Calculations on the point defect Co_C in cubic carbon (C) in #227 (total spin moment of 2 μB in the -1 charge state and 3 μB in the -2 charge state) with DD-r2SCAN (remark: such barriers missed their lab check, and real ones can be far lower) yield an electron capture barrier E_b (classical, CCD, initial charge state q = -1) of 0.68 eV and a Marcus electron-capture barrier, q = -1 of 0.65 eV.
With HISS, we obtain for Ge on La's site in hexagonal La2O3 in P-3m1 (net spin 0 μB at charge -1 and 1 μB at charge -2) (remark: one charge is never the lowest (negative U); one vibration describes it poorly; such barriers missed their lab check, and real ones can be far lower) an electron capture barrier E_b (classical, CCD, initial charge state q = -1) of 0.52 eV.
Calculations on CH4 at the OH-terminated Si(111) surface, one OH per topmost Si (not dissociated, surface concentration 0.87E14 cm-2) with ωB97M-V//r2SCAN+rVV10 (remark: not checked against measurements; an idealized termination) yield an adsorption energy, defined as E(adsorbate/surface) − E(surface) − E(free adsorbate) of -0.13 eV.
With DLPNO-CCSD(T)/CBS//B3LYP-D4 plus ωB97M-V/SMD solvation, we obtain for the cleavage of the Si–Ge bond by aqueous F⁻ in the SiH2F-GeH3 cluster model of SiGe (microsolvated by 3 extra waters, 1 mol/L etchant, associative route) (remark: this method missed its lab check; no saddle was found, so a constrained structure stands in for it) a ΔG‡ for Si-O bond formation via TS3 measured from the separated reactants at 25 °C of 30.0 kJ mol⁻¹.
With LAK on r2SCAN geometries, we obtain for Sb-doped MgZnO2 (Pmc2₁), 12.5% Sb_Mg, 2.6×10²¹ cm⁻³ (ordered alloy host, neutral dopants in a periodic supercell, lattice fixed at undoped r2SCAN values, C_s site, without spin-orbit coupling) (remark: not checked against measurements; the host is distorted throughout the cell; another form is close in energy, and other methods may prefer it; the conduction band edge is ill-defined) a doping-induced energy shift of the lowest sublevel of the split minority-spin conduction band minimum of -2.379 eV, a minority-spin CB edge spectral weight in the lowest split component of 26 %, a ΔE on doping, 2nd-lowest split CBM level (minority spin) of 0.750 eV and a spectral weight of the second-lowest-energy component of the split conduction band minimum in the minority-spin channel of 67 %.
Calculations on the point defect Pb_Mg in B1 magnesia (total spin moment of 0 μB in the +2 charge state and 1 μB in the +1 charge state) with HSE06 (remark: such values missed their lab check) yield an emission FWHM at 0 K for electron capture in charge state +2 of 0.84 eV and a PL FWHM (0 K, hole capture, initial charge +1) of 0.76 eV.
With ωB97M-V/SMD//B3LYP-D4, we obtain for the aqueous oxidation of the Si-Si bond of SiF3-SiH2CH3 (a cluster model of carbon-doped silicon) by H2O2 (3 extra explicit H2O, [etchant] = 1 M, multistep oxidation pathway) (remark: this method missed its lab check) a free energy of activation ΔG_act (25 °C, max. rise from reactants or any prior minimum) of 71.1 kJ mol⁻¹, a log10(k_Eyring/s⁻¹) per bond at 25 °C with 1 mol/L etchant of 0.3 and a decimal logarithm of the second-order Eyring rate coefficient per bond in dm³ mol⁻¹ s⁻¹ at 25 °C and infinite dilution of 0.3.
With PBEsol, we obtain for a 5-atom Au cluster on monolayer 1T-SnS2 (unreacted with the surface) (remark: the same calculation in r2SCAN+rVV10 missed its lab check; the flat form isn't level) an energy change on going from the flat-lying to the heaped or upright form of -0.41 eV.
With r²SCAN, we obtain for Be on Al's site next to Y on Al's site in wurtzite AlN in P63mc (charge -1, atom: Y with 5 N at 2.13 to 2.75 Å, part of the defect) a QTAIM atomic charge of Y in the ground state of 1.95 e.
With RPBE//rev-vdW-DF2, we obtain for the reaction Ru(C2H5)Cp(CO)2* → Ru(C2H5)(CO)2* + (Cp)* on Ru(0001) precovered with 1.9 (Cp) per nm² (lateral cell area: 1.59 nm²) (remark: DFT didn't follow the whole path; the reactant is unbound in this method, so this means little) an E_a from the adsorbed reactant of 1.26 eV.
Calculations on Hf_Al–C_O in alpha-aluminium oxide (charge -1, atom: Al with 1 C at 1.85 Å and 5 O at 1.88 to 2.07 Å, 1.9 Å from the defect) with HSE06 ΔSCF on r2SCAN geometries (remark: such values missed their lab check, which had only other elements) yield an Al 2p core-level shift (CLS) referenced to the ideal bulk crystal of -1.66 eV.
With DD-PBE0 on HSE06 geometries, we obtain for Cd on Ga's site next to Si on Ga's site in wurtzite GaN in P63mc (charge +1, spin 1/2, about C1 symmetry, nucleus: Ga with 4 N at 1.93 to 1.97 Å, 5.16 Å from the atom with the most spin) a ⁶⁹Ga quadrupole coupling constant of 3.42 MHz and a Voronoi atomic spin population ρ of 0.003 electrons.
Calculations on the point defect Hg_Si in low quartz (silicon dioxide) (charge +1, spin 3/2, about C1 symmetry, nucleus: Si with 4 O at 1.60 to 1.67 Å, 1.67 Å from the atom with the most spin) with HSE06 (remark: a lower, rearranged state exists; the ground state is unsure; the isotropic part lacks core polarization) yield a ²⁹Si isotropic hyperfine coupling constant of 11.1 MHz and a silicon-29 dipolar hyperfine coupling constant (A∥ − A_iso)/2 of -0.33 MHz.
With HSE06, we obtain for Mg_Ga–Al_Ga in monoclinic gallia (charge +1, spin 1, on the Ga site with 6 O at a mean 2.00 Å and the Ga site with 6 O at a mean 2.00 Å, about C1 symmetry, nucleus: Mg with 6 O at 1.96 to 2.16 Å, part of the defect, 2.14 Å from the atom with the most spin) an e²qQ/h for ²⁵Mg of -10.4 MHz, an asymmetry parameter η of 0.71, a Voronoi atomic spin population ρ of -0.007 electrons, a site-projected net spin of s character (PAW sphere) of -0.002 electrons, a net p-electron spin within the atom's projector augmented-wave sphere of -0.002 electrons and a d-orbital spin population in the atom's PAW sphere of -0.001 electrons.
Calculations on the reactant complex of the gas-phase reaction Ru(C2H5)Cp(CO)2 + Si(OH)3(Si(OH)3) → Ru(Si(OH)3)Cp(CO)2 + Si(OH)3(CH2CH3) (singlet; second reactant: a molecular model of an oxygen vacancy, which is an Si-Si bond; surface modeled: silica) with ωB97X-D3(BJ) yield a ΔS(298 K, 1 bar) relative to separated reactants of -189.1 J/(mol K) and a Hirshfeld fragment charge (first reactant) of 0.02 e.
With RPBE//r2SCAN+rVV10, we obtain for the etch reaction ScF3(s) + Hacnac(g) → ScF2(acnac)(g) + HF(g) (acnac = 4-iminopent-2-en-2-olate) of solid ScF3 in Pm-3m (remark: only r2SCAN+rVV10 has a lab check's verdict) an energy change of the overall reaction per etched atom of 2.11 eV.